DFT results

PBEsol gives the band of the Si-O stretch of O bonded to Hf and Si (mixed with the Hf-O stretch of O bonded to Hf and Si; bend of OH bonded to Si; one mode per cell) at the reacting site after the step Si-O-H* + HfCl4 → Si-O-HfCl3* + HCl (earlier: SiCl4 binds at O-H and loses Cl as HCl, then H2O replaces the grafted group's Cl with OH, releasing HCl (three times)) on α-cristobalite SiO2(101) with 4.9 single silanols per nm² (1.6 nm² cell) (remark: the product may have lower forms) a mean length of the stretching bonds of 1.641 Å.